{"formula": "NaIn2I3", "sg": "Immm", "case": "-1.5% equibiaxial strain in (010)", "xc": "r2SCAN", "lattice parameter a [Å]": 4.652, "lattice parameter b [Å]": 6.881, "unit-cell edge length c [Å]": 14.53, "theoretical density [g cm⁻³]": 4.522, "average nearest-neighbor distance ⟨d_NN⟩ [Å]": 3.282, "minimum distance from Na to its nearest neighbors [Å]": 3.185}
{"formula": "Cd8S3Se5", "sg": "R3m", "xc": "HSEsol", "computed minimum direct band gap [eV]": 1.479}
{"formula": "N4I3BrCl4", "sg": "P-1", "xc": "r²SCAN+D3(BJ)", "volume per atom [Å^3/atom]": 30.8}
{"formula": "Ti5Mo", "sg": "Cmmm", "xc": "HSE06", "volume per atom [Å^3/atom]": 16.9}